First-principles data

| Crystal | System | Functional | Remark | C_Q (e²qQ/h) of ¹⁷O [MHz] |
|---|---|---|---|---|
| amorphous InGaZnO4 | O atom (bonded to 3 Ga and 1 Zn; 2.77 Å from the defect) at an O vacancy (charge 0; the missing O was bonded to 1 In, 2 Ga and 1 Zn; nearest metals In at 1.6 Å, Zn at 2.0 Å, Ga at 2.3 Å, Ga at 2.5 Å and Ga at 2.8 Å) | LAK on r2SCAN geometries | such values missed their lab check; a learned potential made the glass | -3.06 |